Hf<sub>2</sub>CuIn [P4/mmm]; rSCAN; volume per atom: 18.8 Å3/atom
A15 Mo<sub>3</sub>Ge; r2SCAN; volume per atom: 15.1 Å3/atom